At the CCSD(T)//ωB97X-D3(BJ) level, gaseous SiH3CH2SiH2Me (name: 1,3-disilabutane) shows a vertical ionization energy of 10.81 eV and an adiabatic ionization energy of 9.72 eV.
At the DFT (PBEsol) level, vanadium replacing zirconium in rocksalt ZrN (Fm-3m, #225) (remark: not checked against measurements) shows an isotropic principal value of the elastic dipole (positive if it expands the crystal) of -8.7 eV.
At the DD-r2SCAN level, a carbon interstitial (C<sub>i</sub>) in monoclinic HfO<sub>2</sub> (net spin 0 μB at charge +2 and 1 μB at charge +1) (remark: the host also self-traps holes; such values missed their lab check) shows an emission width at 0 K (hole capture at charge +1) of 0.69 eV.
According to harmonic transition-state theory on optB88-vdW//rev-vdW-DF2, RuH(PF<sub>2</sub>)(ads) → RuH(ads) + PF<sub>2</sub>(ads) on Ru(0001) (remark: the same calculation in rev-vdW-DF2 missed its lab check on barriers) has a log10 of the forward rate constant in s⁻¹ (200 °C) of 8.2, a log10 of the forward rate constant in s⁻¹ (300 °C) of 9.0, a log10 of the forward rate constant in s⁻¹ (400 °C) of 9.6 and a log10 of the backward rate constant in s⁻¹ (300 °C, per site at unit coverages) of 10.4.
According to HSE06-D3(BJ)//r2SCAN+rVV10 with a CCSD(T) cluster correction, the etch step (*O)(*Si)(*SiCl)SiCl + HCl(g) → (*Si)(*SiCl)SiCl2···*OH (HCl adding across the Si-O back bond; O inserted in one of its back bonds) on chlorine-passivated Si(100)-2×1 surface with one chlorine atom on each dimer atom (1.18 nm² cell) (remark: r2SCAN+rVV10 missed its lab check on barriers) has an activation barrier (from the adsorbed state) of 1.46 eV, a transition-state energy (relative to the separated reactants) of 1.32 eV, a reverse barrier of 0.04 eV and an overall barrier (largest rise from any state to a later one) of 1.46 eV.
According to LAK on r2SCAN geometries, an O atom (bonded to 2 In, 1 Ga and 1 Zn; 3.51 Å from the defect) at an O vacancy holding one H (charge +1; as H on metal; the missing O was bonded to 1 In, 1 Ga and 1 Zn; nearest metals Ga at 1.8 Å, Zn at 1.9 Å, In at 2.2 Å, Zn at 3.2 Å and Ga at 3.2 Å) in amorphous InGaZnO4 (cooled at 270 K/ps) (remark: such values missed their lab check; a learned potential made the glass) has a quadrupole coupling C_Q of ¹⁷O of -1.24 MHz.
At the transition-state theory on r2SCAN+rVV10 level, the reaction O-H* + RuO4 → O-RuO3(OH)* at a full inhibitor layer of 1,3-dimethylimidazol-2-ylidene (bound by IMe + H* → C5H9N2*; 0.7 per nm²) on OH-terminated amorphous SiO<sub>2</sub> (4.1 OH nm⁻²) (1.45 nm² cell, gas at 10 Pa) (remark: not checked against measurements; one patch of a glass that a learned potential made; the product can fall back, so it assumes a further step that takes 1 s; the slab has a lower form; with estimated vibrations) shows a log10 of the net rate per site in s⁻¹, ignoring competing reactions (150 °C) of -18.2, a log10 of the net rate per site in s⁻¹, ignoring competing reactions (250 °C) of -17.0 and a log10 of the net rate per site in s⁻¹, ignoring competing reactions (350 °C) of -16.2.
According to optB88-vdW//rev-vdW-DF2, WO<sub>2</sub>Cl<sub>2</sub>_ads on tungsten (110) (remark: the same calculation in rev-vdW-DF2 missed its lab check on binding energies; a pose with a barely broken bond is lower; some starts fell apart, so it may be short-lived) has a harmonic free energy of adsorption at 10 Pa (200 °C) of -2.67 eV, a harmonic free energy of adsorption at 10 Pa (300 °C) of -2.39 eV and a harmonic free energy of adsorption at 10 Pa (400 °C) of -2.11 eV.
At the scalar-relativistic Hartree-Fock level, the calcium–tantalum neutral-atom pair in isolation (lowest electronic state found, head-on collision, by centre-of-mass energy) (remark: not checked against measurements; lacks spin-orbit coupling, which matters here) shows a distance of closest approach (at 3 eV) of 2.090 Å, a distance of closest approach (at 10 eV) of 1.712 Å, a distance of closest approach (at 30 eV) of 1.407 Å and a distance of closest approach (at 100 eV) of 1.096 Å.
According to a collision-limit estimate on PBE0-D3(BJ), the gas-phase reaction AgCl(SMe2) → AgCl + Me2S (remark: not checked against measurements) has a log10 of an upper bound on the high-pressure rate constant in s⁻¹ (200 °C) of 2.7, a log10 of an upper bound on the high-pressure rate constant in s⁻¹ (300 °C) of 5.3 and a log10 of an upper bound on the high-pressure rate constant in s⁻¹ (400 °C) of 7.0.
According to r2SCAN+rVV10//rev-vdW-DF2, Ti(N(CH3)2)2Cl adsorbed on Si-terminated C54-TiSi2(111) (remark: the same calculation in rev-vdW-DF2 missed its lab check; some starts fell apart, so it may be short-lived) has a formation energy (against Ti(s), CH4(g), NH3(g), HCl(g) and H2(g)) of 0.07 eV.
At the r2SCAN+rVV10 level, Zn-doped tetragonal (P42/nmc) Hf<sub>0.5</sub>Zr<sub>0.5</sub>O<sub>2</sub> with Zn on 3.12% of cation sites and compensating vacancies on 1.56% of O sites (clamped to the polar phase's (001) plane at 0% biaxial strain, in its own lowest orientation, one quasi-random Zr16Hf15ZnO63 cell) shows a mean Born effective charge of Zn of 2.30 e, a mean Born effective charge of Hf of 5.25 e, a mean Born effective charge of Zr of 5.36 e and a mean Born effective charge of O of -2.65 e.